DFT results

Within transition-state theory on rev-vdW-DF2//r2SCAN+rVV10, the reaction O-TaCl4* + H2 → O-TaHCl3* + HCl (co-reactant's ligand exchange; following O-H* + TaCl5 → O-TaCl4* + HCl; the grafted Ta is bonded to one O and one OH of the surface) on α-cristobalite SiO2(101) with 4.9 single silanols per nm² (1.63 nm² cell) (remark: r2SCAN+rVV10 missed its lab check on barriers; the products lie above the transition state) is found to have a log10 of the rate of crossing the barrier in s⁻¹ (from the gas at 1 Torr, per free site, 100 °C) of -12.9, a log10 of the rate of crossing the barrier in s⁻¹ (from the gas at 1 Torr, per free site, 200 °C) of -9.2, a log10 of the rate of crossing the barrier in s⁻¹ (from the gas at 1 Torr, per free site, 300 °C) of -6.8 and a log10 of the rate of crossing the barrier in s⁻¹ (from the gas at 1 Torr, per free site, 400 °C) of -5.1.